| compound | case | method | remark | energy of adsorption, negative when adsorption is favorable [eV] |
|---|---|---|---|---|
| GeEt4 adsorbed on α-cristobalite SiO2(101) with 4.9 single silanols per nm² | molecular adsorption, coverage 0.61 nm⁻² | r²SCAN+rVV10 | this method missed its lab check | -0.61 |
| Mo(CO)6 adsorbed on fluorinated monoclinic HfO2(001) with 7.6 bridging F per nm² | molecular adsorption, coverage 0.95 nm⁻² | rev-vdW-DF2//r²SCAN+rVV10 | not checked against measurements; one of several forms of this termination; the surface is metastable, as it has a lower form | -0.70 |
| Zr(NMe2)4 adsorbed on Si(110), with one H on each top Si atom | molecular adsorption, coverage 0.80 nm⁻² | rev-vdW-DF2//r²SCAN+rVV10 | not checked against measurements | -0.57 |
| NF3 adsorbed on amorphous Al2O3 with 7.2 OH per nm² | coverage 0.90 per nm², intact | HSE06-D3//r²SCAN+rVV10 | not checked against measurements; one small patch, and a learned potential made the glass; the surface is metastable, as it has a lower form | -0.29 |
| Si2Cl6 adsorbed on Ru(0001) precovered with 1 ML H in fcc hollows | molecular adsorption, coverage 0.99 nm⁻² | rev-vdW-DF2 | not checked against measurements | -0.47 |